Computed values

Formula; Symmetry; Case; Theory; Remark; Formation energy per atom [eV/atom]
YHf2Co3; #123; -; MS2; doubtful: it includes the strain energy of another functional's geometry; -0.46
H6NiO3F3; R3m; -; PBEsol; -; -1.32
Ta7Ge; I4/mmm; -; SOGGA11; doubtful: it includes the strain energy of another functional's geometry; -0.01
InGa4P2Sb3; Imm2; -; PET-MAD-S 1.6 (machine-learned potential); -; -0.26
InGaAl2N3P; #44; -; PBEsol; -; -0.55
BaGa2HfO6; #148; -; MACE-MPA-0+D3(BJ) (machine-learned potential); -; -2.72
Au2CuIn; #119; -; r²SCAN+SOC; doubtful: it includes the strain energy of another functional's geometry; -0.12
Mo4Co3Pt3; #156; -; MACE-MPA-0 (machine-learned potential); -; 0.06
PtAuPb2; #51; -; r2SCAN; -; -0.15
TiFe2Sn; #123; -; RPA@PBEsol; doubtful: it includes the strain energy of another functional's geometry; -0.17
CaRuSi3; #65; -; PBEsol; -; -0.47
CrGeO3; #51; FM spin arrangement; LDA; -; -1.67
ZrWSe2Te2; #164; -; HSE06; doubtful: it includes the strain energy of another functional's geometry; -0.52
Mg4Sn2S3Se3; #8; -; LDA; doubtful: it includes the strain energy of another functional's geometry; -1.05
Ga3PAs2; #119; -; PET-OMat-S (machine-learned potential); -; -0.35
Fe5Co6Ga; #65; -; r2SCAN; -; -0.25